Computed values

Task: estimate the MACE-MPA-0 (machine-learned potential) result for HfTa3Al2C2 [P3m1] (remark: without LO-TO splitting).
Answer: ω_max(Γ) 554 cm⁻¹

Task: estimate the LDA result for GeN4Pb2Zr [Cm] ((100)-plane biaxial strain: -3%).
Answer: conduction-band effective mass 0.43 m₀

Q: What does PBE+D3(BJ) give for SnZnO2 [P4mm]?
A: The heat of formation is -1.16 eV per atom.

Q: What does PET-OMAD-S (machine-learned potential) give for Sn3SeTe2 [P-3m1] (-1.2% biaxial strain in the (0001) plane) (remark: without LO-TO splitting)?
A: The ω_max(Γ) is 138 cm⁻¹.

Task: estimate the PBE+D3(BJ) result for rhombohedral Sb2Se3.
Answer: elastic constant C44 30.87 GPa

Task: estimate the PBE result for hcp Cd [P63/mmc] (+1% biaxial strain in the (0001) plane) (remark: doubtful).
Answer: N(E) within ~0.2 eV of E_F 0.294 states/eV per atom and strain energy 1.497 meV/atom

Task: estimate the GFN1-xTB (tight binding) result for GeSi2 [Cm] ((001)-plane biaxial strain: +1.5%).
Answer: strain energy 4.025 meV/atom and half-trace of the in-plane stress tensor (compression negative) 1.866 GPa

Task: estimate the rigid-ion Morse (force field) result for GeMg2O6Ti [R3] ((0001)-plane biaxial strain: +3.6%).
Answer: strain energy 33.69 meV/atom and half-trace of the in-plane stress tensor (compression negative) 13.96 GPa